Calculations on monoclinic Cu3Zn2S4 (space group Pm) (spin polarization neglected) with r2SCAN meta-GGA yield an E_f of -0.6 eV/atom.

With r2SCAN meta-GGA, we obtain for 1H-CaAlSi an E_f of -0.4 eV/atom.

Calculations on ErRh2B2C (space group I4/mmm) with r2SCAN meta-GGA yield an E_f of -0.7 eV/atom.

With GGA-PBEsol, we obtain for cubic CaRuZnH6 (space group F-43m) an E_f of -0.3 eV/atom.

With HSE06+D3, we obtain for tetragonal BeGa2Se4 (space group P-42m) an E_f of -0.8 eV/atom.

With r²SCAN+rVV10, we obtain for triclinic CsS3 (space group P-1) an E_f of -0.7 eV/atom.

With r²SCAN+rVV10, we obtain for cubic Ba2ZnTeO6 (space group Fm-3m) an E_f of -2.3 eV/atom.

Calculations on rhombohedral InSnF3 (space group R3c) with optB86b-vdW yield an E_f of -2.1 eV/atom.